At the r2SCAN+rVV10 level, ZrWS3Se in Pm, no. 6 (+4.5% strain applied along the [001] axis) shows a distance from W to its farthest first-shell neighbor of 2.581 angstrom and a mean strain normal to the load axis of -0.882 %.

At the DFT (PBEsol) level, a 2D form of Zr3S4Se2 shows a direction-averaged hole mass mh (harmonic mean) of 0.185 m_0.